* monoclinic HfO2 (space group P21/c), Nb on Hf's site next to Sn on Hf's site, in its lowest form at each charge: r2SCAN meta-GGA (remark: not checked against measurements) relaxation volume in charge state +1 with the Fermi level at the valence band maximum -2.7 Å³, ΔV_rel (q = +1, EF = EC) -1.8 Å³, linear strain dependence of the formation energy under in-plane biaxial tension on (001), defect charge +1, Fermi level pinned at the valence band edge 124 meV/%, dE^f/dε under [100] uniaxial tension, charge state +1, EF = EV 58 meV/%
* 4H-carborundum, Ge_Si-O_C pair, global-minimum configuration found for each charge state: HSE06 hybrid DFT (remark: not checked against measurements) relaxation volume in charge state 0 5.0 Å³, slope of the defect formation energy versus biaxial strain in the (001) plane (tensile positive) for charge state 0 -91 meV/%, strain derivative of the defect formation energy for uniaxial stress along [100] (tensile strain positive), charge state 0, minimum over defect orientations -112 meV/%, rate of change of the formation energy with uniaxial-stress tensile strain along [100], q = 0, highest value over orientations 95 meV/%
* wurtzite gallium mononitride, Fe_Ga-Sn_Ga pair, global-minimum configuration found for each charge state: r2SCAN meta-GGA (remark: not checked against measurements) relaxation volume in charge state +1 with the Fermi level at the valence band maximum 8.0 Å³, ΔV_rel (q = +1, EF = EC) 13.7 Å³, linear strain dependence of the formation energy under in-plane biaxial tension on (001), defect charge +1, Fermi level pinned at the valence band edge -188 meV/%, rate of change of the formation energy with uniaxial-stress tensile strain along [100], q = +1, Fermi energy at the valence band edge, lowest value over orientations -64 meV/%, formation energy change per unit tensile strain under [100] uniaxial stress, highest value over orientations, q = +1, EF at the valence band maximum -63 meV/%
* sapphire (aluminum(III) oxide), Mg_Al-Mg_Al pair, global-minimum configuration found for each charge state: HSE06 hybrid DFT (remark: not checked against measurements) relaxation volume in charge state 0 10.3 Å³
* zinc-blende aluminium arsenide, Se_As defect, global-minimum configuration found for each charge state: r2SCAN meta-GGA (remark: not checked against measurements) relaxation volume in charge state +1 with the Fermi level at the valence band maximum 1.0 Å³, ΔV_rel (q = +1, EF = EC) -2.1 Å³, linear strain dependence of the formation energy under in-plane biaxial tension on (001), defect charge +1, Fermi level pinned at the valence band edge -5 meV/%, dE^f/dε under [110] uniaxial tension, charge state +1, EF = EV -3 meV/%
* wurtzite AlN (space group P63mc), Li on Al's site next to Si on Al's site, in its lowest form at each charge: HSE06 hybrid DFT (remark: the spin is unsure; not checked against measurements) relaxation volume in charge state +1 with the Fermi level at the valence band maximum 0.9 Å³, ΔV_rel (q = +1, EF = EC) 7.9 Å³, linear strain dependence of the formation energy under in-plane biaxial tension on (001), defect charge +1, Fermi level pinned at the valence band edge 50 meV/%, rate of change of the formation energy with uniaxial-stress tensile strain along [100], q = +1, Fermi energy at the valence band edge, lowest value over orientations 6 meV/%, formation energy change per unit tensile strain under [100] uniaxial stress, highest value over orientations, q = +1, EF at the valence band maximum 41 meV/%
* HfZrO4 (space group Pc), Y on Zr's site next to Y on Zr's site, an ordered alloy, in its lowest form at each charge: DD-r2SCAN (remark: the pair may not be bound; not checked against measurements) relaxation volume in charge state -2 with the Fermi level at the valence band maximum 14.1 Å³, ΔV_rel (q = -2, EF = EC) 9.8 Å³, linear strain dependence of the formation energy under in-plane biaxial tension on (001), defect charge -2, Fermi level pinned at the valence band edge -238 meV/%, dE^f/dε under [100] uniaxial tension, charge state -2, EF = EV -15 meV/%
* alpha-quartz silicon(IV) oxide (space group No. 154), B_Si-Sn_Si pair, global-minimum configuration found for each charge state: r2SCAN meta-GGA (remark: not checked against measurements) relaxation volume in charge state 0 0.3 Å³
* zinc-blende boron nitride, C_B-Mg_B pair, global-minimum configuration found for each charge state: DD-r2SCAN (remark: not checked against measurements) relaxation volume in charge state 0 8.4 Å³, minimum dE_f/dε over defect orientations for biaxial tensile strain in the (001) plane, charge state 0 -367 meV/%, largest (most positive or least negative) strain derivative of the formation energy among defect orientations, (001) biaxial tension, q = 0 -325 meV/%, strain derivative of the defect formation energy for uniaxial stress along [110] (tensile strain positive), charge state 0, minimum over defect orientations -203 meV/%, rate of change of the formation energy with uniaxial-stress tensile strain along [110], q = 0, highest value over orientations -158 meV/%
* CuAu-I ordered InGaAs2 (space group P-4m2), Zn on Ga's site next to a vacancy of As, an ordered alloy, in its lowest form at each charge: DD-r2SCAN (remark: not checked against measurements) relaxation volume in charge state +2 with the Fermi level at the valence band maximum 22.5 Å³, ΔV_rel (q = +2, EF = EC) 54.4 Å³, linear strain dependence of the formation energy under in-plane biaxial tension on (001), defect charge +2, Fermi level pinned at the valence band edge -172 meV/%, strain coefficient of the formation energy (tension positive) for uniaxial loading along [100] of the tetragonal cell with free lateral relaxation, most negative or least positive over orientations, charge +2, Fermi level at EV -113 meV/%, formation energy change per unit tensile strain under uniaxial stress along [100] (tetragonal axes), highest value over orientations, q = +2, EF at the valence band maximum -56 meV/%
* c-elemental silicon, S_Si-H_i pair, global-minimum configuration found for each charge state: DD-r2SCAN relaxation volume in charge state +1 with the Fermi level at the valence band maximum 5.2 Å³, ΔV_rel (q = +1, EF = EC) 2.5 Å³, linear strain dependence of the formation energy under in-plane biaxial tension on (001), defect charge +1, Fermi level pinned at the valence band edge -41 meV/%, rate of change of the formation energy with uniaxial-stress tensile strain along [110], q = +1, Fermi energy at the valence band edge, lowest value over orientations -43 meV/%, formation energy change per unit tensile strain under [110] uniaxial stress, highest value over orientations, q = +1, EF at the valence band maximum 5 meV/%
* diamond-cubic germanium, Ga_Ge-F_i pair, global-minimum configuration found for each charge state: HSE06 hybrid DFT relaxation volume in charge state 0 17.7 Å³, minimum dE_f/dε over defect orientations for biaxial tensile strain in the (001) plane, charge state 0 -105 meV/%, largest (most positive or least negative) strain derivative of the formation energy among defect orientations, (001) biaxial tension, q = 0 -103 meV/%, strain derivative of the defect formation energy for uniaxial stress along [110] (tensile strain positive), charge state 0, minimum over defect orientations -84 meV/%, rate of change of the formation energy with uniaxial-stress tensile strain along [110], q = 0, highest value over orientations -19 meV/%
* cubic yttrium sesquioxide, Hf_Y-V_Y pair, in the most stable geometry along its diffusion pathway: DFT (PBEsol) (remark: a rival form or path lies close; not checked against measurements) relaxation volume in charge state -2 with the Fermi level at the valence band maximum 2.3 Å³, ΔV_rel (q = -2, EF = EC) -5.9 Å³
* cassiterite (tin(IV) oxide), Ni_Sn defect, global-minimum configuration found for each charge state: r2SCAN meta-GGA (remark: not checked against measurements) relaxation volume in charge state -2 with the Fermi level at the valence band maximum 0.7 Å³, ΔV_rel (q = -2, EF = EC) -16.4 Å³
* B1 zirconium(III) nitride, Li_Zr defect: RPBE (remark: not checked against measurements) Ω_rel -3.3 Å³, biaxial strain coefficient of the formation energy, (001) plane, tensile strain positive 77 meV/%, slope of defect formation energy vs. axial tensile strain, uniaxial stress in the [100] direction 32 meV/%
* monoclinic ZrO2 (space group P21/c), La on Zr's site next to Ti on Zr's site, in its lowest form at each charge: r2SCAN meta-GGA (remark: not checked against measurements) relaxation volume in charge state -2 with the Fermi level at the valence band maximum 13.5 Å³, ΔV_rel (q = -2, EF = EC) 13.3 Å³
* diamond (carbon), N_C-Sn_C pair, global-minimum configuration found for each charge state: DD-r2SCAN relaxation volume in charge state 0 17.9 Å³, minimum dE_f/dε over defect orientations for biaxial tensile strain in the (001) plane, charge state 0 -1017 meV/%, largest (most positive or least negative) strain derivative of the formation energy among defect orientations, (001) biaxial tension, q = 0 -776 meV/%, strain derivative of the defect formation energy for uniaxial stress along [110] (tensile strain positive), charge state 0, minimum over defect orientations -584 meV/%, rate of change of the formation energy with uniaxial-stress tensile strain along [110], q = 0, highest value over orientations -363 meV/%
* zinc-blende GaAs (space group F-43m), Zn on Ga's site next to interstitial H, in its lowest form at each charge: HSE06 hybrid DFT relaxation volume in charge state 0 10.5 Å³, slope of the defect formation energy versus biaxial strain in the (001) plane (tensile positive) for charge state 0 -54 meV/%, strain derivative of the defect formation energy for uniaxial stress along [110] (tensile strain positive), charge state 0, minimum over defect orientations -33 meV/%, rate of change of the formation energy with uniaxial-stress tensile strain along [110], q = 0, highest value over orientations -20 meV/%